DFT results

With HSE06 hybrid DFT, we obtain for interstitial Zn in diamond cubic Si (Fd-3m) (in the lowest form on its migration path) (remark: the same calculation in r2SCAN missed its lab check) an elastic dipole P at charge +2, Fermi level at the valence band maximum, with P<sub>ij</sub> = P δ<sub>ij</sub> (positive for expansion of the host) of 6.8 eV.